First-principles data

compound  case  theory  remark  result
reaction Ir(MeCp)(chd)* → Ir(cyclo[C(CH2)CHCHCHCH])(chd)* + H* on Ir(111) precovered with 1.2 (MeCp) per nm²  1.61 nm² cell, chd: 1,3-cyclohexadiene  rev-vdW-DF2  -  C-H bond length in the transition state (breaking bond) 1.45 Å; magnitude of the TS imaginary frequency with the slab atoms held fixed 842 cm-1; net atomic Bader charges summed over the adsorbate in the transition state 0.14 e; ZPVE correction to the forward barrier height -0.14 eV
the reaction CH3NH* → CH2NH* + H* on Si-terminated MnP-type RhSi(011) (axes b < a < c)  -  rev-vdW-DF2  -  C-H bond length in the transition state (breaking bond) 1.77 Å; magnitude of the TS imaginary frequency with the slab atoms held fixed 491 cm-1; net atomic Bader charges summed over the adsorbate in the transition state -0.78 e; ZPVE correction to the forward barrier height -0.13 eV
*CHCHCHC → *CCHCHC + *H over Ni(111)  -  rev-vdW-DF2  -  C-H bond length in the transition state (breaking bond) 1.60 Å; magnitude of the TS imaginary frequency with the slab atoms held fixed 881 cm-1; net atomic Bader charges summed over the adsorbate in the transition state -0.87 e; ZPVE correction to the forward barrier height -0.13 eV
CH3C(O)CHC(CH2)O* + O* → CH2C(O)CHC(CH2)O* + OH* step on the (111) surface of Mo  -  rev-vdW-DF2  -  C-H bond length in the transition state (breaking bond) 1.44 Å; length of the forming H-O bond in the transition state 1.31 Å; magnitude of the TS imaginary frequency with the slab atoms held fixed 1484 cm-1; net atomic Bader charges summed over the adsorbate in the transition state -2.51 e; ZPVE correction to the forward barrier height -0.14 eV
*Ru(C2H5) → *Ru(CH3CH) + *H over Ru(10-11)  -  rev-vdW-DF2  -  C-H bond length in the transition state (breaking bond) 1.57 Å; magnitude of the TS imaginary frequency with the slab atoms held fixed 932 cm-1; net atomic Bader charges summed over the adsorbate in the transition state -0.11 e; ZPVE correction to the forward barrier height -0.16 eV
*CHC → *C2 + *H over Rh(211)  -  rev-vdW-DF2  -  C-H bond length in the transition state (breaking bond) 1.56 Å; magnitude of the TS imaginary frequency with the slab atoms held fixed 812 cm-1; net atomic Bader charges summed over the adsorbate in the transition state -0.57 e; ZPVE correction to the forward barrier height -0.14 eV
reaction W(N(CH3)2)2* → W(CH3NCH2)(N(CH3)2)* + H* on Si-terminated tetragonal WSi2(112)  -  rev-vdW-DF2  -  C-H bond length in the transition state (breaking bond) 1.58 Å; magnitude of the TS imaginary frequency with the slab atoms held fixed 806 cm-1; net atomic Bader charges summed over the adsorbate in the transition state -0.64 e; ZPVE correction to the forward barrier height -0.18 eV
C2H5* → C2H4* + H* on Al-terminated θ-CuAl2(001) with 10.9 O/nm² preadsorbed  1.46 nm² cell  rev-vdW-DF2  the layer has a lower arrangement that the search missed; the surface itself rearranges; may include a further rebuilding of the surface  C-H bond length in the transition state (breaking bond) 2.07 Å; magnitude of the TS imaginary frequency with the slab atoms held fixed 63 cm-1; net atomic Bader charges summed over the adsorbate in the transition state -0.82 e; ZPVE correction to the forward barrier height -0.13 eV